First-principles data

## Ca3N2 [P-3m1], (11-20) surface, 9.6 Å film
DFT (r2SCAN) results
E_surf: 1.1 J m⁻²